First-principles data

When BiSb3P4S4 in P1 is calculated with HSE06+D3(BJ) (remark: doubtful: it includes the strain energy of another functional's geometry), the energy of mixing from SbPS and BiPS in the P1 structure is 3.934 meV/atom.
When Sr2TiO3F2 in P4/nmm is calculated with HSE06, the theoretical smallest direct gap is 4.698 eV.
We ran HSE06 on tetragonal CaMgS₂ in P4/mmm, no. 123 ((001)-plane biaxial strain: +2.4%) and found that its strain normal to the (001) plane is -0.996 %.
When orthorhombic Au₂GeSe₂Te in Imm2, no. 44 is calculated with HSE06, the formation energy is -0.1 eV/atom.
We ran HSE06 on tetragonal ZrTaTi₂Ge₂ in P4mm, no. 99 and found that its bulk modulus is 159 GPa.
When Tl2PdCl3Br in Amm2 (+0.8% uniaxial strain along [001]) is calculated with HSE06, the theoretical band gap is 2.0 eV.
We ran HSE06 on Mg3Hg3Zn2O8 in P4mm and found that its volume is 12 Å³/atom.
When monoclinic CsRb₃K₂Tl₂Te₄ in Pm, no. 6 is calculated with PBEsol, the transverse speed of sound in a polycrystal is 0.971 km/s and the elastic Debye temperature is 91.29 K.